PBEsol on r2SCAN geometries predicts that a niobium dopant on an iridium site in IrSi (Pnma) (rich limits set by the pure elements or spontaneous vacancies, ignoring other compounds) (remark: not checked against measurements) has a solution energy (Ir-rich, Nb from bulk Nb) of 0.84 eV and a solution energy (Si-rich, Nb from bulk Nb) of -0.61 eV. ωB97M-V/SMD//B3LYP-D4 gives the wet-etch step in which aqueous HF2⁻ breaks the Ta-O bond of the Ta2O5 cluster model TaO(OH)2-OTaO(OH)2 (3 further explicit waters, etchant at 1 mol/L, a path on which the metal first binds the new group) (remark: this method missed its lab check; includes the metal's uptake of water; the metal may hold too few waters; forms with a further bridge, which can be much lower, were left out) an electronic energy of the first transition state relative to the separated reactants (Ta-F forms and H transfer) of -130.7 kJ/mol, an electronic energy of the second transition state relative to the separated reactants (H transfer) of -176.3 kJ/mol, an electronic energy of the second intermediate relative to the separated reactants (with the bond whole and a new group other than water on the metal) of -204.4 kJ/mol and an electronic energy of the third transition state relative to the separated reactants (Ta-F forms) of -172.6 kJ/mol. optB88-vdW//rev-vdW-DF2 predicts that the elementary step SiH(CH3)3* → Si(CH3)3* + H* on O-covered Mo(110) with 10.7 preadsorbed O atoms per nm² (1.12 nm² cell) (remark: the same calculation in rev-vdW-DF2 missed its lab check on clean surfaces' barriers; the layer has a lower arrangement that the search missed; the barrier may be too high, as the path starts above the reactants' lowest state; the saddle has no imaginary mode on a rigid slab; the clean surface's value is doubtful; it binds differently on the clean surface) has an energy of the transition state less that on the clean surface, both relative to the gas of -0.07 eV. RPBE predicts that a regular Si-O bond near the interface of nitrided SiO2 on Si(001) (0.9 Å into the amorphous SiO2 from interface 1, total charge 0, reaction: among the atoms of Si-O + H2O, a step that breaks O-H and forms Si-O and O-H) (remark: one path at one site in one model; a more direct path may be much lower; a higher saddle may be missing; the reactants have a lower arrangement; not checked against measurements) has a forward barrier of 2.09 eV. DD-r2SCAN gives a nitrogen interstitial in ordered Hf0.5Zr0.5O2 (Pc) (net spin 1 μB at charge +4 and 0 μB at charge +3, in a metastable form at charge +3) (remark: one charge is never the lowest (negative U); an unsure charge correction; such barriers missed their lab check, and real ones can be far lower) a classical capture barrier from the configuration-coordinate curves (electron capture at charge +4) of 2.37 eV. r2SCAN meta-GGA gives a Ga atom (bonded to 4 O; 3.82 Å from the defect) (the lower in shift of 2 such) at interstitial H (charge -1; as a hydroxyl; nearest metals Ga at 2.6 Å, Ga at 2.7 Å, In at 2.7 Å, In at 2.8 Å and In at 3.2 Å) in amorphous phase of In-Ga-Zn-O with 3:1:1 cation stoichiometry (remark: not checked against measurements; a learned potential made the glass; metals trap two of the electrons, and in HSE06 such forms are almost never as stable as charge +1; without the cell's charged background, about 0.2 eV higher per unit of positive charge; with the core hole its sign may differ) an initial-state Ga 1s binding-energy shift (relative to its element's mean in the defect-free film) of 0.03 eV and an initial-state Ga 1s binding-energy shift (relative to the same atom without the defect) of -0.17 eV. DD-r2SCAN gives a boron dopant on a silicon site adjacent to a phosphorus dopant on a silicon site in α-quartz SiO2 (P3_221) (net spin 1 μB at charge -1 and 0 μB at charge -2, in a metastable form at charge -1) (remark: one charge is never the lowest (negative U); the pair isn't bound at some charges) a transition level above valence band (-1/-2) of 7.76 eV and a transition level below conduction band (-1/-2) of 2.82 eV. RPBE on rescaled r2SCAN geometries predicts that C migration by the interstitial mechanism in Re (P63/mmc) (remark: the same calculation in r2SCAN missed its lab check on diffusivities) has a migration barrier for diffusion in three dimensions (without zero-point energy) of 2.70 eV and a migration barrier for diffusion in three dimensions (with zero-point energy from r2SCAN) of 2.65 eV. HSE06 hybrid DFT predicts that O_i point defect near the interface of a-HfO2 on a-InGaZn4O7 (0.3 Å into the amorphous HfO2 from interface 2, bonded to 1 O at charge +2, bonded to 1 Hf + 1 In + 1 Zn at charge -2, Fermi level at the VBM of amorphous InGaZn4O7, against O2 molecules) (remark: one site in one model; the defect moves or rebonds away from this site; not converged with the cell's size; not checked against measurements) has a formation energy (charge 0) of 0.85 eV. r2SCAN meta-GGA gives GaP (F-43m) at a substitutional C doping level of 7.7×10²⁰ cm⁻³ (P-site dopant fraction x = 3.12%) (periodic array of neutral dopants, at the undoped r2SCAN lattice, no spin-orbit coupling) (remark: the same calculation in HSE06 missed its lab check) a calculated change in the band gap on doping (between the host-like band edges) of 0.005 eV. r2SCAN+rVV10 with HSE06 band edges gives Cr on Al's site in Al4Sb3As (P-43m) (an ordered alloy) (remark: such peaks were too low in GaN; this method missed its lab check on levels) an emission peak if radiative (hole capture at charge -1) of 0.87 eV. HSE06 ΔSCF on r2SCAN geometries gives a Ga atom (neighbours O at 1.88, 1.96, 1.97 and 1.98 Å; H at 1.66 Å; nearest metal Zn at 2.91 Å; 1.66 Å from the defect) at an O vacancy holding one H (charge +1; as H on metal; the missing O was bonded to 1 In, 2 Ga and 1 Zn; nearest metals Ga at 2.0 Å, Zn at 2.1 Å, In at 2.3 Å, Ga at 2.4 Å and Ga at 3.4 Å) in amorphous phase of In-Ga-Zn-O with 2:3:1 cation stoichiometry (remark: not checked against measurements; a learned potential made the glass; includes a lasting rearrangement of the glass; without the cell's charged background, about 0.2 eV higher per unit of positive charge) a core-level Ga 2p binding-energy shift (relative to its element's mean in the defect-free film) of 0.12 eV.